| formula | case | functional | remark | core-level Ni 2p3/2 binding energy (from the Fermi level, calibrated to one measured line) [eV] |
|---|---|---|---|---|
| clean NiSi(010) (Pnma setting, b the shortest axis) | surface Ni atom (bonded to 5 Si, and to I of the adsorbate; level with the adsorbate-free surface's top heavy atom) beside intact adsorbed SiI4, coverage 0.89 per nm² | RPBE ΔSCF on r2SCAN+rVV10 geometries | its lab check passed, but had no case like this; the thin slab distorts; the surface is metastable, as it has a lower form; partly dissociated, with a bond stretched by over 18%; its calibration, in a metal, may not carry over; at best metastable, as a reacted form is lower | 852.76 |